The (110) surface of HfPdNi [I4mm] (11.6 Å film) was studied in r²SCAN, where its mean nearest-neighbor separation equals 2.581 angstrom, its height difference between the highest and lowest nuclei in the film equals 9.257 angstrom and its smallest interatomic separation equals 2.514 angstrom.